## 3-hexyne adsorbed on α-cristobalite SiO2(101) with 4.9 single silanols per nm², coverage 0.61 per nm², intact
RPBE-D3//r2SCAN+rVV10 results
remark: the same calculation in r2SCAN+rVV10 missed its lab check
E_ads (negative for stable adsorption): -0.67 eV

## amorphous InGaZnO4 quenched at 3 K/ps, Zn atom (neighbours O at 1.93, 1.98, 2.05 and 2.20 Å; nearest metal Ga at 2.78 Å; 1.87 Å from the defect) at an O vacancy (charge +1; the missing O was bonded to 1 In, 1 Ga and 2 Zn; nearest metals Zn at 1.9 Å, Ga at 2.0 Å, In at 2.5 Å, Zn at 2.9 Å and Ga at 3.7 Å)
r²SCAN results
remark: not checked against measurements; a learned potential made the glass; the isotropic part lacks core polarization; this form is never the stable one in HSE06
⁶⁷Zn isotropic hyperfine parameter A_iso: 33.1 MHz
smallest-magnitude principal component of the zinc-67 hyperfine interaction: 25.2 MHz
intermediate-magnitude principal value of the ⁶⁷Zn hyperfine tensor: 31.3 MHz
⁶⁷Zn hyperfine principal value (largest in magnitude): 42.8 MHz

## hydrogen-terminated GaN(0001) surface, reaction H2O(g) + H* → OH* + H2(g) (exchange with a surface group; the molecule's H atom bonds to the surface group's H atom, and the rest of the molecule stays on the surface) at a surface Ga atom, 75% H coverage of the top-layer atoms, lateral cell area 1.05 nm²
ωB97M-V//r2SCAN+rVV10 results
remark: not checked against measurements; a higher saddle may lie on the way; the saddle covers only part of the step
E_a from the adsorbed state: 1.00 eV
transition-state energy relative to the separated reactants: -0.40 eV
backward barrier from the adsorbed products: 0.22 eV

## 5-layer stack of WSe2 in AbA CaC AbA BcB CaC stacking, stacking listed bottom to top, anions in uppercase
HSE06 on r2SCAN+rVV10 geometries results
remark: not checked against measurements
E_v(Γ) vs. top-surface vacuum level: -5.313 eV
share of the VBM partial charge density in layer 1 from the bottom: 2 %
share of the VBM partial charge density in layer 2 from the bottom: 11 %
share of the VBM partial charge density in layer 3 from the bottom: 31 %
share of the VBM partial charge density in layer 4 from the bottom: 42 %
share of the VBM partial charge density in layer 5 from the bottom: 14 %

## gaseous SiH2ClCH2CHCH2
ωB97X-D3(BJ) results
μ_tot: 1.69 D

## alpha-SnO [P4/nmm], interstitial K
HSE results
distance between K and its nearest neighbor O in the +1 charge state: 2.55 Å

## ring-opening reaction of cyclo[CCCHCHCHCH]* to adsorbed CCHCHCHCHC over Mo(110)
rev-vdW-DF2 results
d_TS(C–C) of the breaking bond: 1.96 Å
magnitude of the TS imaginary frequency with the slab atoms held fixed: 344 cm^-1
Bader charge on the adsorbate in the transition state (net): -1.68 e
ZPE correction to the forward barrier: -0.11 eV

## P on the Cu site at the metastable symmetric Σ5 [001] tilt boundary with (310) boundary plane in θ-CuAl2, solute coverage of one atom per 0.91 nm²
GGA-PBEsol results
remark: not checked against measurements
Δ(2γ_int) per solute atom in the Rice-Wang model, solute in the as-cleaved position (negative = embrittling): -0.45 eV

## bare α-Al2O3(0001) slab, ordered monolayer of the carboxylic acid C11H5F17O2 (R-COOH → RCOO* + H*, R = 1H,1H,2H,2H-perfluorodecyl, H* on a surface anion)
optB88-vdW on rev-vdW-DF2 geometries results
remark: not checked against measurements; a small difference, which magnifies errors; at one density or more, includes a rearrangement of the surface
reaction energy per additional molecule as coverage goes from 2.56 to 3.41 nm⁻² (negative if favourable): -3.5 eV

## the second intermediate in the aqueous cleavage of the Si-N bond of Si(NH2)F2-NHSiH3 (a cluster model of silicon nitride) by OH⁻, 3 further explicit waters, etchant at 1 mol/L, associative path; at this point: adduct
ωB97M-V/SMD//B3LYP-D4 results
Wiberg bond index of the Si–N bond to the leaving group: 0.39
IAO charge on the central Si atom: 1.89 e
leaving N atom charge (IAO): -0.96 e
Si-O WBO (newly formed bond): 0.77

## (0001) surface of ruthenium carrying 4.0 Cl per nm² on the terrace, etch step *RuCl3 + *Cl → RuCl4(g) (the Ru is an adatom, and takes Cl from the terrace), cell area 1.01 nm²
r2SCAN+rVV10 results
remark: not checked against measurements
ΔE_rxn (to adsorbed products): -0.26 eV
reaction energy to the most stable adsorbed product state found: -0.34 eV

## clean monoclinic ZrO2(001) slab
HSE06 ΔSCF on r2SCAN+rVV10 geometries results
remark: its lab check passed, but had no case like this; the surface is metastable, as it has a lower form
oxygen 1s ionisation energy (interior line, approx. 5 Å below the surface, relative to vacuum, calibrated against a single measured line): 535.68 eV

## gaseous NiCl2(thf), name: dichloro(tetrahydrofuran)nickel
ωB97M-V//ωB97X-D3(BJ) results
2S+1 (ground state): 3

## diamond-cubic Ge [Fd-3m], Cd on Ge's site, charge -2, no free-carrier scattering, 1e20 defects/cm³
r2SCAN + T-matrix and Boltzmann transport results
remark: this method missed its lab check on dopants that give free carriers
κ_L (300 K, boundary MFP 20 nm): 6.55 W/(m K)
κ_L (300 K, boundary MFP 100 nm): 12.3 W/(m K)
κ_L (300 K, boundary MFP 1000 nm): 20.3 W/(m K)

## amorphous Hf2Si2O5N2, reaction Hf-O + HF → Hf-F + H-O of one molecule with one Hf-O bond, at one 2.02 Å bond picked for a low transition state, with the attacked Hf bonded to 6 O, and the leaving O to 2 Hf at an angle of 104° to the bond
rev-vdW-DF2 on r2SCAN+rVV10 geometries results
remark: the same calculation in r2SCAN+rVV10 missed its lab check on reaction energies; a learned potential made the glass; other bonds change too; the search is unsure in glasses with a metal; the molecule falls apart with no barrier; the attacked bond doesn't fully break; includes a lasting rearrangement of the glass
overall reaction energy from the free gas molecule and guest-free glass to the product (negative if downhill): -1.79 eV

## gaseous Ir(O2CH)3, name: tris(formato)iridium
ωB97M-V//ωB97X-D3(BJ) results
2S+1 (ground state): 1

## vapor-phase conversion of Zn(C2H5)2 and OH into Zn(C2H4)(C2H5) and H2O by an abstraction mechanism
ωB97X-D3(BJ) results
Hirshfeld charge of Zn in the first product: 0.46 e
length of the newly formed O–H bond in the second product: 0.96 Å
O–H Mayer bond order in the second product (new bond): 1.00
Hirshfeld charge at the O center of the second product: -0.33 e

## gas-phase reaction AlF3(SMe2) → AlF3 + Me2S
ωB97M(2)//PBE0-D3(BJ) results
remark: this method missed its lab check
bond dissociation enthalpy (BDE) at 298 K: 122.9 kJ/mol

## corundum-type Ga2O3, gallium-site phosphorus, charge-neutral
HSE results
radial distance R of the 3 nearest O atoms from P: 1.68 Å
P–O bond-stretching force constant (3 nearest O neighbours): 11.0 eV/Å²
phosphorus–oxygen separation for the 4th to 6th closest neighbouring oxygen atoms: 2.55 Å
P–O stretching force constant for the 4th to 6th nearest O atoms: 1.0 eV/Å²

## 2H-AlN, complex of hydrogen at an interstitial site and a vacancy on the aluminum sublattice, charge +1, spin 3/2, about Cs symmetry, nucleus: N with 3 Al at 1.88 to 1.90 Å, with the most spin, mean of 3 alike
HSE results
remark: a state with opposed spins is lower; the ground state is unsure
¹⁴N A-tensor eigenvalue of smallest magnitude: -4.21 MHz
¹⁴N principal hyperfine coupling constant (middle by magnitude): -4.30 MHz
largest-magnitude principal value of the ¹⁴N hyperfine tensor: 33.3 MHz
core polarisation term of the ¹⁴N isotropic HFCC: -12.4 MHz

## aqueous cleavage of the Si-H bond of Si(OSiH3)3-H (a cluster model of silicon's native oxide) by HF with HCl, 3 extra explicit H2O, preassociated etchant at 1 mol/L, alternative to the lowest path found, direct route, no adduct
LC-ωPBE-D3(BJ)/SMD//B3LYP-D4 results
remark: this method missed its lab check
activation free energy at 25 °C (largest rise from the reactants or any earlier minimum): 108.1 kJ/mol

## gaseous Ir(PF3)4⁺, singlet, cation of: tetrakis(trifluorophosphine)iridium
ωB97X-D3(BJ) results
vibrational zero-point energy: 1.232 eV

## c-Si, substitutional magnesium impurity, charge -1, spin 1/2, about C3v symmetry, nucleus: Mg with 4 Si at 2.49 to 2.66 Å, part of the defect, 2.66 Å from the atom with the most spin
r2SCAN on HSE06 geometries results
e²qQ/h for ²⁵Mg: 13.3 MHz
net unpaired spin inside the atomic Voronoi polyhedron: 0.105 electrons

## bare W(110) surface, one impact of a neutral 15 eV Ar atom, incident along the normal, on a line that passes 0.87 Å from W at the top and 0.84 Å from W 2.1 Å below the top, slab at 0 K, at the moment of the greatest force on the projectile
PBEsol on r2SCAN geometries results
remark: not checked against measurements; one trajectory, not a mean
system potential energy measured from that of the unperturbed target and the free projectile: 10.09 eV

## MoBr4 on tetragonal MoSi2(112) with Si termination
r2SCAN+rVV10//rev-vdW-DF2 results
remark: the same calculation in rev-vdW-DF2 missed its lab check on binding energies
adsorption free energy in the harmonic approximation at 200 °C and 10 Pa: -1.59 eV
adsorption free energy in the harmonic approximation at 300 °C and 10 Pa: -1.30 eV
adsorption free energy in the harmonic approximation at 400 °C and 10 Pa: -1.02 eV

## ZB Ga0.75Sc0.25N containing 4.17% lutetium (cation basis), stress-free, Ga34Sc12Lu2N48 SQS supercell, one configuration
r2SCAN+rVV10 results
remark: not checked against measurements
relative energy (wurtzite phase = 0): 62.0 meV per formula unit

## a-Ga-Zn-O (cation ratio Ga:Zn = 2:1), Ga atom (neighbours O at 1.78, 1.83, 1.88 and 1.90 Å; nearest metal Ga at 2.97 Å; 4.34 Å from the defect) at an O vacancy (charge +1; the missing O was bonded to 3 Ga; nearest metals Ga at 1.8 Å, Ga at 1.8 Å, Ga at 2.6 Å, Ga at 3.5 Å and Ga at 3.5 Å)
r²SCAN results
remark: not checked against measurements; a learned potential made the glass; this method's Ga and In couplings were 30 to 70% too small in two measured radicals; the isotropic part lacks core polarization; this form is never the stable one in HSE06
a_iso for ⁶⁹Ga: 56.8 MHz
principal ⁶⁹Ga hyperfine coupling constant of smallest magnitude: 54.1 MHz
⁶⁹Ga HFC tensor principal value of intermediate magnitude: 54.4 MHz
principal ⁶⁹Ga hyperfine coupling constant of largest magnitude: 61.9 MHz

## the gas-phase ligand exchange Nb(CH3)3Cl2 + SiH2Cl2 → Nb(CH3)2Cl3 + SiH2ClCH3
transition-state theory with Eckart tunneling on PW6B95-D3(BJ)//ωB97X-D3(BJ) results
remark: not checked against measurements
log10 of the high-pressure-limit rate constant (cm³ molecule⁻¹ s⁻¹) at 100 °C: -34.5
log10 of the high-pressure-limit rate constant (cm³ molecule⁻¹ s⁻¹) at 200 °C: -30.4
log10 of the high-pressure-limit rate constant (cm³ molecule⁻¹ s⁻¹) at 300 °C: -27.8
log10 of the high-pressure-limit rate constant (cm³ molecule⁻¹ s⁻¹) at 400 °C: -25.9

## h-BN, boron-site yttrium, chemical potentials referenced to the elemental phases
HSE results
remark: a hybrid suits this metal reservoir poorly; not checked against measurements
formation energy with the Fermi level at midgap: 3.67 eV
preferred defect charge q with the electron chemical potential at mid-gap: 0.00 e
E_f(q = +1, E_F = E_VBM): 3.03 eV
E_f(q = 0, E_F = E_VBM): 3.67 eV
E_f(q = -1, E_F = E_VBM): 8.73 eV

## reaction Mo(N(CH3)2)4(NH)* → Mo(HN(CH3)2)(N(CH3)2)3N* on Mo/N-terminated β-Mo2N(001)
r2SCAN+rVV10//rev-vdW-DF2 results
remark: the same calculation in rev-vdW-DF2 missed its lab check
energy barrier for the surface reaction from the adsorbed initial state: 1.36 eV

## polar orthorhombic (Pca21) ZrO2 with Ba on 3.12% of the cation sites and compensating vacancies on 1.56% of the O sites, (111) film, equibiaxial strain -1%, one SQS realization, cell contents Zr31BaO63
GGA-PBEsol results
remark: not checked against measurements
mean static dielectric constant at fixed strain: 25.9
ε_zz^S (static, z along the film normal): 26.8
⟨ε_∞⟩: 5.49
static dielectric constant along the long a axis at fixed strain: 22.5
ε_22^S (static): 27.1
ε_c at fixed strain (static, polar axis): 28.0

## Cu [Fm-3m, No. 225], freestanding [111]-oriented nanowire, 0.85 nm in diameter,, 31-atom repeat unit, axial transport at 300 K
RPBE on rescaled r2SCAN geometries results
remark: not checked against measurements
ballistic electrical conductance for a chemical potential shift of -0.2 eV: 3.09 G₀
ballistic electrical conductance for a chemical potential shift of -0.1 eV: 6.14 G₀
ballistic electrical conductance for a chemical potential shift of +0.1 eV: 5.81 G₀
ballistic electrical conductance for a chemical potential shift of +0.2 eV: 4.94 G₀